Simulation summary

Task: estimate the HSE06 on r2SCAN geometries result for an O atom (bonded to 1 In and 3 Zn; 2.75 Å from the defect) at interstitial H (charge -1; as H on metal; nearest metals Zn at 1.6 Å, Zn at 1.7 Å, Zn at 2.9 Å, Zn at 3.1 Å and In at 3.3 Å) in low-density amorphous InGaZnO$_{4}$ (5.53 g/cm³) (remark: such values missed their lab check; a learned potential made the glass; usually not the lowest form at this charge).
Answer: ¹⁷O quadrupolar coupling constant C_Q 3.70 MHz